With hybrid DFT (HSE06), we obtain for the Cu 2p3/2 core level of BaCu3InS4 (Ama2) a core-level-to-VBM binding energy difference of 929.74 eV.